Na3Am2(BO3)3 (Amm2, #38) by r2SCAN => net magnetic moment μ 0.00 μ_B/atom